r2SCAN+rVV10 gives SrPrInS4 (Pnma, No. 62) an atomic volume of 23.9 Å³/atom.

r²SCAN predicts that Os4GeSi3 (R-3m) has a mass density of 14.69 g/cm3, a ΔE vs. competing phases of 97 meV/atom, a cohesive energy per atom of 6.49 eV atom⁻¹ and a density of states at the Fermi energy of 0.15 per eV per atom.